Crystal, Symmetry, Theory, Result
Mg4 S1 Se2 Te1, "I-42m, tetragonal", PET-MAD-S 1.6 (machine-learned potential), lowest ω_opt(Γ) (< 0 if imaginary) 77.27 cm⁻¹
Cd5 Mg1 S6, "C222, orthorhombic", HSE06 hybrid DFT, computed smallest direct gap 2.540 eV; direction-averaged hole mass mh (harmonic mean) 0.428 m₀